First-principles data

| formula | case | functional | remark | lowest principal static permittivity | middle principal static permittivity | highest principal static permittivity |
|---|---|---|---|---|---|---|
| TiO2 with a rutile-type crystal structure | (101) film clamped to the lattice of RuO2, space group P21/c, the ideal rutile cell's axes, single domain at 0 K and fixed strain | DFT-PBEsol | the same calculation in r2SCAN+rVV10 missed its lab check; functionals disagree over twofold along one direction; undoped rutile TiO2 comes out much too soft | 191 | 272 | 630 |
| rutile TiO2 with 1 Ti replaced by Zr in a supercell of 8 formula units | stress-free, space group C2/m, the ideal rutile cell's axes a ≤ b, single domain at 0 K and fixed strain | r2SCAN+rVV10 with PBEsol's Born charges and ε∞ | this method missed its lab check; undoped rutile TiO2 comes out much too soft | 145 | 169 | 256 |
| rutile TiO2 with 1 Be substituting for Ti and 1 Be interstitial per 16 formula units | lowest arrangement found, stress-free, space group C2/m, the ideal rutile cell's axes a ≤ b, single domain at 0 K and fixed strain | r2SCAN+rVV10 with PBEsol's Born charges and ε∞ | this method missed its lab check; the rutile cell is partly reconstructed; the rutile cell can't hold a distortion that may lower it; undoped rutile TiO2 comes out much too soft | 77.2 | 146 | 213 |
| anatase TiO2 co-doped with 1 Sc substituting for Ti and 1 interstitial Li per 8 formula units | lowest arrangement found, stress-free, space group P1, the ideal anatase cell's axes a ≤ b, single domain at 0 K and fixed strain | r2SCAN+rVV10 with PBEsol's Born charges and ε∞ | this method missed its lab check; a very soft mode makes the permittivity uncertain along one axis; functionals disagree over twofold along one direction; functionals give different space groups; the cell is polar, so this may be a frozen ferroelectric's response | 23.9 | 92.9 | 381 |
| rutile TiO2 with 1 Ti replaced by C in a supercell of 8 formula units | stress-free, space group Cm, the ideal rutile cell's axes a ≤ b, single domain at 0 K and fixed strain | DFT-PBEsol | the same calculation in r2SCAN+rVV10 missed its lab check; the cell is polar, so this may be a frozen ferroelectric's response; undoped rutile TiO2 comes out much too soft | 44.6 | 65.1 | 102 |
| coherent rutile TiO2/HfO2 multilayer with periodic (001) stacking | 5 and 1 cation planes in turn, stress-free, space group C2/m, the ideal rutile cell's axes a ≤ b, single domain at 0 K and fixed strain | DFT-PBEsol | the same calculation in r2SCAN+rVV10 missed its lab check; the rutile cell can't hold a distortion that may lower it; a very soft mode makes the permittivity uncertain normal to the layers; undoped rutile TiO2 comes out much too soft | 186 | 236 | 930 |
| coherent, periodic (111) multilayer of perovskite-phase SrTiO3 and BaTiO3 | 3 and 1 cation planes in turn, stress-free, space group Cm, pseudocubic axes a ≤ b ≤ c, single domain at 0 K and fixed strain | DFT-PBEsol | the same calculation in r2SCAN+rVV10 missed its lab check; functionals disagree over twofold along one direction; the cell is polar, so this may be a frozen ferroelectric's response; its symmetry isn't settled; omits the quantum motion that keeps real SrTiO3 non-polar | 95.0 | 194 | 275 |
| perovskite phase of LaScO3 | (001) film at +1% biaxial strain, space group P21/m, pseudocubic axes a ≤ b, single domain at 0 K and fixed strain | r2SCAN+rVV10 with PBEsol's Born charges and ε∞ | not checked against measurements | 28.5 | 32.7 | 32.8 |